First-principles data

compound & symmetry & functional & occupied Te 5p band center relative to the Fermi level [eV] \\
\hline
Y4CTe3 & Cmmm & r2SCAN+rVV10 & -3.86 \\